With r²SCAN+rVV10, we obtain for FeIn2O5H [P-3m1] a net magnetic moment of 0.0 μB/atom.

With r²SCAN, we obtain for orthorhombic AlPO₄ [Cmcm] a net magnetic moment of 0.0 μB/atom.

With r²SCAN, we obtain for tetragonal RbInS₂ [I4̄2d] a net magnetic moment of 0.0 μB/atom.

Calculations on monoclinic TlH₂PO₄ [P2₁] with r²SCAN+rVV10 yield a net magnetic moment of 0.0 μB/atom.

Calculations on cubic ordered CsIn₀.₅Ga₀.₅F₃ [Fm3̄m] with r²SCAN+rVV10 yield a net magnetic moment of 0.0 μB/atom.

Calculations on trigonal Ni₂UO₆ [P312] with r²SCAN+rVV10 yield a net magnetic moment of 0.2 μB/atom.

With r²SCAN, we obtain for Co3Ga [Pm-3m] a net magnetic moment of 1.3 μB/atom.

Calculations on tetragonal MnNb₂O₆ [P4₂/mnm] with r²SCAN+U yield a net magnetic moment of 0.0 μB/atom.

With r²SCAN+rVV10, we obtain for Cs2VAs2 [Ibam] (remark: the magnetic order is undecided) a net magnetic moment of 0.0 μB/atom.

Calculations on orthorhombic Gd₂NCl₃ [Ibam] with PBE yield a net magnetic moment of 0.0 μB/atom.

Calculations on trigonal TiNbMo [P3m1] with r²SCAN yield a net magnetic moment of 0.0 μB/atom.

With r²SCAN, we obtain for tetragonal LaNiGa₃ [I4mm] a net magnetic moment of 0.0 μB/atom.

With r²SCAN, we obtain for inverse spinel Cd₂SnO₄ [Imma] a net magnetic moment of 0.0 μB/atom.

With r²SCAN+rVV10, we obtain for cubic CsRb₂As [Fm3̄m] a net magnetic moment of 0.0 μB/atom.

With r²SCAN, we obtain for cubic Co₂MoGa [Fm3̄m] a net magnetic moment of 0.7 μB/atom.

Calculations on Ti2Co [I4/mcm] with PBEsol yield a net magnetic moment of 0.0 μB/atom.

Calculations on orthorhombic HgUO₄ [Cmmm] with r²SCAN yield a net magnetic moment of 0.0 μB/atom.

With PBE, we obtain for tetragonal Mg₂Nb₄O₇ [P4/mmm] a net magnetic moment of 0.0 μB/atom.

With r²SCAN+rVV10, we obtain for monoclinic Tl₄(SeO₃)(SeO₄) [Cm] a net magnetic moment of 0.0 μB/atom.

Calculations on layered double perovskite Cs₄MnSb₂Cl₁₂ with r²SCAN+U+rVV10 yield a net magnetic moment of 0.0 μB/atom.

Calculations on Zr2Rh3Sn3 [P63/mcm] with PBE yield a net magnetic moment of 0.0 μB/atom.

Calculations on tetragonal BaPd₄Ge₄ [I4/m] with r²SCAN yield a net magnetic moment of 0.0 μB/atom.

Calculations on rhombohedral KCrF₆ [R3̄] with r²SCAN+U (remark: the magnetic order is undecided) yield a net magnetic moment of 0.1 μB/atom.

Calculations on orthorhombic Sr₂NbN₃ [Cmc2₁] with r²SCAN yield a net magnetic moment of 0.0 μB/atom.

With r²SCAN, we obtain for rhombohedral Li₂Cu₂HfS₄ [R3̄m] a net magnetic moment of 0.0 μB/atom.

With PBE, we obtain for tetragonal GdSeF [P4/nmm] a net magnetic moment of 0.0 μB/atom.

With PBE, we obtain for SmCrO3 [R-3c] (remark: 4f moments left out) a net magnetic moment of 0.0 μB/atom.

Calculations on Cu2BrCl [P4/nmm] with r²SCAN+rVV10 yield a net magnetic moment of 0.0 μB/atom.

With r²SCAN, we obtain for LaY2GaO6 [Cmc21] a net magnetic moment of 0.0 μB/atom.

Calculations on monoclinic SrCuF₅ [C2/c] with HSE06 yield a net magnetic moment of 0.0 μB/atom.

With r²SCAN+D4, we obtain for orthorhombic MoTeS [Pmma] a net magnetic moment of 0.0 μB/atom.

Calculations on orthorhombic SbOF [Pmn2₁] with PBE yield a net magnetic moment of 0.0 μB/atom.